Computed values

r2SCAN+rVV10 run on Y3N2 in R-3m finished: spectral bandwidth of optical hyperbolicity = 0.06 eV, metric chroma (C*) = 14, CIE L* = 58, a* value = 5, CIE b* = 14, lowest plasma energy E_p over electric-field directions = 1.85 eV
r²SCAN run on RhSnY in P-62m finished: spectral bandwidth of optical hyperbolicity = 0.00 eV, metric chroma (C*) = 3, CIE L* = 75, a* value = -3, CIE b* = 1, lowest plasma energy E_p over electric-field directions = 2.80 eV
r²SCAN run on Al5N5Sc in P3m1 finished: spectral bandwidth of optical hyperbolicity = 0.01 eV, metric chroma (C*) = 9, CIE L* = 48, a* value = -9, CIE b* = 1, lowest plasma energy E_p over electric-field directions = 0.00 eV
r2SCAN+rVV10 run on hexagonal Ag2O finished: spectral bandwidth of optical hyperbolicity = 0.00 eV, metric chroma (C*) = 12, CIE L* = 63, a* value = 10, CIE b* = 5, lowest plasma energy E_p over electric-field directions = 4.56 eV